{"compound": "ordered ZnSe0.25Te0.75", "space_group": "P-43m, #215", "system": "arsenic replacing selenium (As_Se), substituted fraction x = 1/4", "method": "PET-OMAD-S (machine-learned potential)", "substitution energy [eV]": 1.37}
{"compound": "(111)-oriented GaSc3 surface", "space_group": "Pm-3m, #221", "system": "10.0-Å-thick slab", "method": "WC", "work function [eV]": 3.18}